With WC, we obtain for cubic LaSrMg<sub>4</sub> (F-43m) a DOS within ~0.2 eV of E<sub>F</sub> of 0.769 states/eV per atom.
With HSEsol, we obtain for Ba2Mg3Zn (R-3m) a cell volume per atom of 31.1 Å³/atom.
With LDA, we obtain for tetragonal Au<sub>2</sub>Sn (I4/mcm) a theoretical electronic band gap of 0.00 eV.
With PBEsol, we obtain for tetragonal SrRhFeB<sub>2</sub> (I-4m2) a C<sub>33</sub> of 134.2 GPa, a C<sub>44</sub> of 31.35 GPa, a ν<sub>H</sub> of 0.252, a longitudinal sound velocity v<sub>l</sub> (polycrystalline) of 5.191 km s⁻¹, a transverse acoustic velocity v<sub>T</sub> in polycrystalline form of 2.987 km s⁻¹ and a Debye characteristic temperature from elastic data of 401.6 K.
With DD-RSH-CAM, we obtain for rock-salt CaO (Fm-3m) (+0.8% biaxial strain in the (111) plane) a theoretical electronic band gap of 7.14 eV. Experiment gives unstrained CaO (rock-salt, Fm-3m) a band gap of 7.09 eV.
With PBEsol, we obtain for rhombohedral AlB<sub>4</sub>N<sub>3</sub>P<sub>2</sub> (R3m) (-2% biaxial strain parallel to (0001)) (remark: without LO-TO splitting) a highest Γ-point phonon frequency of 1077 cm⁻¹.
With PBEsol, we obtain for tetragonal Al<sub>4</sub>N<sub>3</sub>P (I-42m) a transverse acoustic velocity v<sub>T</sub> in polycrystalline form of 5.350 km s⁻¹ and a Debye characteristic temperature from elastic data of 764.2 K.
Calculations on trigonal Pb<sub>2</sub>SnS<sub>2</sub>Te (P-3m1) with MACE-MPA-0 (machine-learned potential) yield a cell volume per atom of 29.1 Å³/atom.
With MACE-MPA-0 (machine-learned potential), we obtain for rhombohedral InAl<sub>3</sub>N<sub>3</sub>As (R3m) (+0.75% biaxial strain parallel to (0001)) a strain energy E<sub>s</sub> of 1.092 meV/atom and a ⟨σ<sub>∥</sub>⟩ (tension positive) of 1.615 GPa.
Calculations on tetragonal BaRh<sub>2</sub>GaAs (I4mm) (-1% biaxial strain parallel to (100)) with HSE06 yield a theoretical electronic band gap of 0.00 eV.
With HSE06, we obtain for rhombohedral nitrate of soda (NaNO<sub>3</sub>) (R32) a theoretical electronic band gap of 4.98 eV.
With sX-LDA, we obtain for rhombohedral In<sub>2</sub>Ga<sub>2</sub>AlAs<sub>5</sub> (R3m) a theoretical electronic band gap of 0.43 eV.
Calculations on Ruddlesden–Popper Sr<sub>3</sub>Ti<sub>2</sub>O<sub>7</sub> (I4/mmm) with PBEsol yield a Hill-averaged shear modulus G<sub>H</sub> of 89.98 GPa, a polycrystalline Young's modulus (Hill) of 225.5 GPa, a C<sub>11</sub> of 291.3 GPa, a C<sub>12</sub> of 78.87 GPa and a C<sub>13</sub> of 89.68 GPa.
With PET-OMat-S (machine-learned potential), we obtain for MoPt3 (Pmmn) (+1.6% biaxial strain in the (100) plane) a cell volume per atom of 15.7 Å³/atom.
Calculations on orthorhombic In<sub>2</sub>GaSb<sub>3</sub> (Imm2) with PBEsol yield a cell volume per atom of 32.5 Å³/atom.
Calculations on trigonal SrAg<sub>2</sub>S<sub>2</sub> (P-3m1) with HLE16 yield an orientationally averaged effective hole mass (harmonic average) of 0.636 m₀.